Simulation summary

r2SCAN molecular dynamics gives the recoil ejection of N from the surface of pristine AlN(101̄0) (kick 25° from the outward normal at a random open azimuth to the N atom, which has 3 N-Al bonds to the surface and is outermost, 0.93 nm² cell at 0 K, one trajectory after a recoil of 10.47 eV) a surface-normal KE of N (t = 5.4 fs) of 7.20 eV, a surface-normal KE of N (t = 10.84 fs) of 4.54 eV, a surface-normal KE of N (t = 18.17 fs) of 2.40 eV, a surface-normal KE of N (t = 27.54 fs) of 1.59 eV, a surface-normal KE of N (t = 38.91 fs) of 1.08 eV and a surface-normal KE of N (t = 54.6 fs) of 0.81 eV.

ωB97X-D3(BJ) predicts that the transition state of the gas-phase oxidative addition IrCl(CO)3 + HCl → IrHCl2(CO)3 (singlet path) has a modulus of the imaginary frequency ω‡ of 682 cm-1 and a Hirshfeld fragment charge (first reactant) of 0.16 e.

transition-state theory on optB88-vdW//r2SCAN+rVV10 predicts that the reaction [C4H7O]* + MoOCl4 → Cl* + [C4H7O]MoOCl3* at a full inhibitor layer of butanal (bound by butanal → C4H7O* + ½ H2; 5.6 per nm²) on bare TiN(100) surface (1.78 nm² cell, gas at 10 Pa) (remark: not checked against measurements; each molecule is taken to wait as the bound ion; no saddle was found; the adsorbed precursor is ionized, so this holds only at about one per cell; the products lie above the transition state; with estimated vibrations) has a log10(r_fwd / s⁻¹) per site at 400 °C, reverse reaction neglected of 3.7.

ωB97M-V//r2SCAN+rVV10 gives the reaction [C4H9O3P]H* + Ru(EtCp)2 → [C4H9O3P]Ru(EtCp)* + EtCpH (Ru(EtCp)2 = bis(ethylcyclopentadienyl)ruthenium) at a full inhibitor layer of butylphosphonic acid (bound by BuPO3H2 + OH* → PC4H10O3* + H2O; 4.7 per nm²), less one molecule per cell, on amorphous Ta₂O₅ with 4.7×10¹⁴ OH/cm² (1.27 nm² cell) (remark: not checked against measurements; one patch of a glass that a learned potential made; the reference layer relaxed to a lower form; the slab has a lower form) a reaction energy with the products still adsorbed, referenced to the separated reactants of 0.34 eV.

rev-vdW-DF2 gives an ordered monolayer of the thiol C12H23F3S (R-SH → RS* + ½ H2, R = 12,12,12-trifluorododecyl) on bare Co(0001) substrate (4.76 molecules per nm², 1 per cell) (remark: this kind of calculation missed its lab check; such tilts were far too large) a tilt angle of the tails relative to the surface normal of 34 deg.

r2SCAN-D4//PBE0-D3(BJ) gives the gas-phase reaction TiCpEt3 → TiCpHEt2 + C2H4 (remark: not checked against measurements) a molar enthalpy of reaction, Δ_rH_m, at 298 K of 123.0 kJ mol⁻¹.

HSE06 ΔSCF on r2SCAN+rVV10 geometries gives a Hf atom (in Cl3Hf; bonded to 3 Cl, and to 2 O of the surface) of the adsorbed product of the step O-H* + HfCl4 → O-HfCl3* + HCl on Si(100)-(2×1):H,OH with one of each on every dimer and all OH along the same edge of the row (coverage 0.85 per nm²) (remark: its lab check passed, but had no case like this; its calibration, in a metal, may not carry over; the product may have lower forms; less sure, as electrons probably drifted into a level that the hole pulls down; less sure for a transition metal in a compound) a Hf 4f7/2 core-level binding energy (CLBE, from the surface's pre-adsorption vacuum level, aligned to one measured peak) of 21.62 eV.

LDA on rescaled PBEsol geometries predicts that the (2 1 1̄)-oriented surface of WSi₂ (C11b structure, unreconstructed, vicinal to (110), lowest-energy edge termination in PBEsol at midway chemical potentials, whose least coordinated atom is Si with 5 neighbours, stoichiometric) (remark: not checked against measurements) has an electron work function of 4.79 eV.

scalar-relativistic Hartree-Fock gives the Rh + Au system (two neutral atoms in free space) (lowest electronic state found, classical scattering by the repulsive part of the potential, by centre-of-mass energy) (remark: not checked against measurements) a diffusion cross-section Q⁽¹⁾ at E = 100 eV of 5.40 Å², a diffusion cross-section Q⁽¹⁾ at E = 300 eV of 3.50 Å², a diffusion cross-section Q⁽¹⁾ at E = 1000 eV of 2.06 Å² and a diffusion cross-section Q⁽¹⁾ at E = 3000 eV of 1.17 Å².

scalar-relativistic r2SCAN gives an isolated pair of neutral P and Ge atoms (lowest electronic state found) a splitting between the two lowest-energy electron configurations found (R = 0.25 Å) of 0.02 eV, a splitting between the two lowest-energy electron configurations found (R = 0.3 Å) of 0.44 eV, a splitting between the two lowest-energy electron configurations found (R = 0.35 Å) of 0.97 eV, a splitting between the two lowest-energy electron configurations found (R = 0.4 Å) of 0.86 eV, a splitting between the two lowest-energy electron configurations found (R = 0.6 Å) of 0.38 eV and a splitting between the two lowest-energy electron configurations found (R = 1.8 Å) of 0.77 eV.

DFT-HSE06 predicts that O-vacancy defect near the interface between Al₂O₃ and Si(001) (1.4 Å into the amorphous Al2O3 from interface 1, the upper (001) face of Si against Al2O3, at a site bonded to 2 Al + 1 Si) (remark: one site in one model; a lower structure may be missing; this method missed its lab check) has a +2/+1 trap level above the silicon valence band edge of 0.00 eV, a CTL (+2/+1) depth below the Si CBM of 1.13 eV, a defect level (+2/+1) above E_V of a-Al₂O₃ of 2.30 eV and a depth of the (+2/+1) defect level below the conduction band edge of amorphous Al₂O₃ of 3.14 eV.

optB86b-vdW predicts that an antiparallel bilayer of PtSe2 sliding from AbC AcB to AbC BaC stacking (under a vertical pressure of 1 GPa, sites lettered from the bottom, anions in capitals) (remark: not checked against measurements; sensitive to the choice of valence shells) has an energy barrier to lateral sliding of the layers of 40.78 meV per unit cell, an interlayer sliding barrier per unit area of 3.422 meV/Å² and a peak shear stress between the layers of 806 MPa.

DFT-PBEsol gives polar orthorhombic (Pca21) HfO2 with Si on 6.25% of the cation sites and uncompensated vacancies on 3.12% of the O sites (stress-free, one quasi-random Hf30Si2O62 cell) (remark: not checked against measurements) a mean static relative permittivity at constant strain of 23.0, a direction-averaged optical permittivity of 5.54, a static dielectric constant along the long a axis at fixed strain of 20.0, a static dielectric constant along b at fixed strain of 25.0 and a low-frequency dielectric constant along [001], the polar axis, at constant strain of 24.1.

PBE0-D3(BJ) gives the gas-phase reaction ZrCl3(NHEt) → ZrCl3(NH2) + C2H4 (remark: not checked against measurements) a ΔH‡_298K for a single step of 302.0 kJ mol⁻¹ and a ΔS^‡ for one step at 298 K, 1 bar of 3 J/(mol K).

r2SCAN with half a core hole gives an O atom (neighbours Ga at 1.86 Å (which has 4 O), Zn at 1.95 Å (4 O), Zn at 2.00 Å (3 O), Zn at 2.24 Å (4 O); 2.69 Å from the defect) at an O vacancy (charge 0; the missing O was bonded to 4 Zn; nearest metals Zn at 1.6 Å, Zn at 1.7 Å, Zn at 1.8 Å, Zn at 1.9 Å and Zn at 2.7 Å) in amorphous In-Ga-Zn-O (In:Ga:Zn = 1:3:6) (1 eV broadening, energy scale calibrated to ZnO's measured peak) (remark: such values missed their lab check; a learned potential made the glass) an O K-edge XANES onset energy at σ = 0.25 Mb of 531.89 eV, an intensity-weighted mean energy of the O K-edge absorption (528–548 eV) of 538.75 eV, a X-ray absorption peak energy E_p (O K edge, 1st of 3 peaks) of 535.6 eV, an energy position of oxygen K-edge XANES peak 2 of 3 of 537.9 eV and an oxygen K-edge NEXAFS peak position (3rd peak out of 3) of 542.3 eV.

DFT-HSE06 predicts that ZrB₁₂ [Fm3̄m] (r2SCAN structure) has a ρ₀ × λ, isotropic constant electron mean free path of 13.1 ×10⁻¹⁶ Ω m².

RPBE//rev-vdW-DF2 gives CO₂* on Al-terminated RuAl(100) (remark: the same calculation in rev-vdW-DF2 missed its lab check on binding energies) a ΔG_ads (harmonic approximation, 200 °C, 10 Pa) of 0.32 eV, a ΔG_ads (harmonic approximation, 300 °C, 10 Pa) of 0.57 eV and a ΔG_ads (harmonic approximation, 400 °C, 10 Pa) of 0.82 eV.

r2SCAN-D4//ωB97X-D3(BJ) gives the reaction Fe(CO)₄(NH₃)(g) + e⁻ → Fe(CO)₄⁺(g) + NH₃(g) + 2e⁻ (remark: not checked against measurements; the double hybrid and the other functionals disagree; a ground state's spin is unsure) an E_th (thermochemical, 0 K) of 8.88 eV.

DFT-r2SCAN gives an O atom (bonded to 2 In and 2 Zn; 3.47 Å from the defect) at interstitial H (charge -1; as H on metal; nearest metals Ga at 1.6 Å, In at 2.2 Å, Zn at 3.2 Å, Zn at 3.3 Å and Zn at 3.3 Å) in amorphous In-Ga-Zn-O (In:Ga:Zn = 3:1:2) (remark: such values missed their lab check; a learned potential made the glass; usually not the lowest form at this charge) a ¹⁷O quadrupolar coupling constant C_Q of -2.33 MHz and an EFG tensor asymmetry of 0.45.

r2SCAN+rVV10 gives a neutral C atom on Si's site in (110) face of silicon capped with chlorine atoms (1.25 nm² cell) (remark: includes the strain of a crowded layer) a mean C–host bond length with C in the top atomic layer of 1.94 Å, an avg. C-host bond length (C in atomic layer 2) of 1.97 Å, a mean C–host bond length d_avg at a site in the third atomic layer of 1.99 Å, a mean length of the C atom's bonds to the host (in the fourth atomic layer) of 2.01 Å and a mean bond length ⟨d(C–host)⟩ for C at a site in the 6th atomic layer of 2.01 Å.

DFT-PBEsol gives the RhAl(110)/O/RhAl(110) sandwich (CsCl-type RhAl, 8 O atoms per nm²) (listed from the bottom up, close-packed rows parallel) (remark: the same calculation in r2SCAN missed its lab check; an idealized interface; the parted faces rebuild; a lower structure may exist) a work of separation at the weakest cut of 2.58 J/m2.

B2GP-PLYP-D3(BJ)//ωB97X-D3(BJ) predicts that the gas-phase dissociative ionization e⁻ + Ge(NCO)4 → Ge(NCO)3 + NCO⁺ + 2 e⁻ (remark: not checked against measurements) has an E_th (thermochemical, 0 K) of 15.97 eV.

DFT-r2SCAN predicts that a H interstitial defect (Hᵢ) in hafnon (HfSiO₄) (charge +1, C1 symmetry, local vibrational mode: the 4th highest of 4, mostly of atoms other than the defect's H, in a phonon gap) (remark: its lab check passed, but had no case like this) has a mode frequency (harmonic) of 770 cm-1, a harmonic LVM frequency ω after D-for-H substitution at the defect of 760 cm-1 and an ω_harm (¹⁶O→¹⁸O, one O at 1.00 Å from defect H) of 745 cm-1.

rev-vdW-DF2 predicts that Ru–(cyclic CH₂CHCHCHCHCH) fragment on the Ru(0001) surface has a Bader charge on the adsorbate (net) of -0.26 e, a Δφ on adsorption at 1.02 nm² per adsorbate of -1.06 eV and a highest adsorbate normal-mode frequency (harmonic approximation) of 3043 cm-1.